According to LDA + Kubo-Greenwood on PBEsol geometries, Ta randomly substituted for Al in RuAl (Pm-3m, cubic) (6.1 per 100 lattice sites, or 12% of the Al sites, atoms at rest, averaged over directions) has a residual resistivity of 25.1 μΩ cm and a residual resistivity per defect concentration of 4.1 μΩ cm per % of sites. According to PBEsol + Kubo-Greenwood, randomly placed Al vacancies in Zr4Al3 (P6/mmm) (6.2 per 100 lattice sites, or 14% of the Al sites, atoms at rest, averaged over directions) has a residual resistivity of 61.7 μΩ cm and a residual resistivity per defect concentration of 10 μΩ cm per % of sites.